Computed values

With rev-vdW-DF2, we obtain for an ordered monolayer of the carboxylic acid C8H8O2 (R-COOH → RCOO* + ½ H2, R = benzyl) on clean Pt(111) (packing density 3.75 molecules/nm², 1 per supercell) (remark: this kind of calculation missed its lab check; such tilts were far too large) a tail-group tilt (from surface normal) of 70 deg.